First-principles data

DFT-r2SCAN run on Sc₂FeNiC (P4/mmm, No. 123) finished: unscreened plasma energy of free electrons = 3.50 eV, least unscreened plasma energy over polarisations = 2.80 eV, lowest plasmon = 8.85 eV, sunlight absorbed by an opaque piece = 47 %, daylight through a 10 nm film = 29 %, width of hyperbolic range = 0.00 eV
DFT-r2SCAN run on Ba₂SrPd₂ (P4/mbm, No. 127) finished: unscreened plasma energy of free electrons = 1.55 eV, least unscreened plasma energy over polarisations = 1.45 eV, lowest plasmon = 6.43 eV, sunlight absorbed by an opaque piece = 51 %, daylight through a 10 nm film = 31 %, width of hyperbolic range = 0.00 eV